Calculated properties

* ReRu in Pm-3m, #221: DFT (LDA) (remark: doubtful: it includes the strain energy of another functional's geometry) structural energy difference relative to the P3m1 form 656.4 meV atom⁻¹